First-principles data

PW91 predicts that cadmium-site manganese (MnCd) in hexagonal CdTe (+1.6% equibiaxial strain parallel to (0001), Mn doping level 25%) has a cell spin magnetic moment of 5 μB and a highest spin moment of any atom of 4.512 μB.

PW91 predicts that a neutral interstitial copper atom (Cu_i) in MoSi3C4 (No. 156) (calculated in a cell of 32 atoms) has a cell spin magnetic moment of 0.000 μB and a highest spin moment of any atom of 0.000 μB.

vdW-DF-cx gives P substituting for Se (site 1 of 3) in InGa3Se3S (P3m1) (1 in 12) (remark: doubtful: the moment doesn't fit the electron count, so bands are partly filled on this k-mesh) a cell spin magnetic moment of 0.555 μB and a highest spin moment of any atom of 0.120 μB.

DFT-r2SCAN predicts that a neutral missing iron atom (VFe) in marcasite FeS2 (No. 58) (calculated in a cell of 48 atoms) has a cell spin magnetic moment of 2 μB and a highest spin moment of any atom of 0.627 μB.